Simulation summary

GW (G0W0@HSE06) gives tetragonal barium molybdate(VI) a calculated widest DOS gap near the Fermi level EF of 6.825 eV and a calculated E_gap (HOMO-LUMO) of 6.825 eV. In the lab, it shows an optical gap of 4.47 eV (scheelite, powder, ball-milled 30 min at 850 rpm, crystallite size 27 nm, UV-Vis absorption).